An isolated sheet of MoTe₂ was studied in DFT-PBEsol, where its electron affinity χ equals 2.84 eV. Within PW91, Ni₆MoNb in Pmm2, orthorhombic (superlattice period 1 + 1) is found to have a theoretical bandgap energy of 0.00 eV. ordered GaSb₀.₇₅P₀.₂₅ in P4̄3m, cubic was studied in DFT (LDA), where its formation energy from the elements equals -0.15 eV atom⁻¹. Within PW91, ordered Al₀.₅Ga₀.₅P in P3m1, trigonal (superlattice period 1 + 1) is found to have a volume of 21.1 Å3/atom. CoPd₃S₂Te₂ in P3m1, trigonal was studied in DFT-r2SCAN, where its formation energy from the elements equals -0.19 eV atom⁻¹. Within EAM (force field), PdCuNi₂Co₂ in P3m1, trigonal (superlattice period 1 + 1) is found to have a bulk elastic modulus of 155 GPa. Within DFT (LDA), MoNbS₄ in P6̄m2, hexagonal (remark: doubtful: it includes the strain energy of another functional's geometry) is found to have a formation energy from the elements of -1.16 eV atom⁻¹. Within SevenNet-0 (machine-learned potential), ordered Mg₀.₅Cd₀.₅O in P4̄m2, tetragonal is found to have a bulk elastic modulus of 102 GPa. An isolated sheet of ScGe₂SbS₅ (bilayer, one layer rotated by 180°, S directly above S) was studied in r²SCAN+rVV10, where its bilayer E_bind per unit area equals 0.183 J/m^2. A sheet of TiSe2 (two layers, parallel, Se over Se) was studied in r²SCAN+D3(BJ), where its a equals 3.536 Å, its average nearest-neighbor distance equals 2.548 Å, its height difference Δz between the highest and lowest atoms equals 9.726 Å and its vertical separation of the two layer centers equals 6.672 Å. An isolated sheet of HfSeTe (two monolayers in the same orientation, tellurium above tellurium) was studied in DFT-PBE, where its density of states N(E) averaged over approximately E_F ± 0.2 eV equals 0.215 states/eV per atom. A sheet of BiSbSe3 was studied in PBE+D3(BJ), where its formation energy from the elements equals -0.26 eV atom⁻¹. Within SCAN, GeSi2C3 in P63mc is found to have a volume of 10.9 Å3/atom. CuGeO2 in P3m1 was studied in DFT (LDA), where its volume equals 12.3 Å3/atom. Cd3ZnTeSSe2 in Pm (1 + 1 superlattice) was studied in Stillinger-Weber (force field), where its polycrystalline shear modulus in the Voigt-Reuss-Hill approximation equals 30.91 GPa, its VRH Young's modulus equals 78.56 GPa and its highest zone-center phonon frequency of the computed cell equals 406.9 cm-1. PdNiCo in P3m1, trigonal was studied in PET-OMat-S (machine-learned potential), where its single-crystal elastic constant C44 equals 69.55 GPa and its highest zone-center phonon frequency of the computed cell equals 270.5 cm-1.